Computed values

When Ir<sub>C</sub> in titanium carbide TiC (Fm-3m, No. 225) is calculated with PBEsol on r2SCAN geometries (remark: not checked against measurements), the heat of solution of iridium (references: bulk Ir, diamond-phase carbon) is 5.84 eV.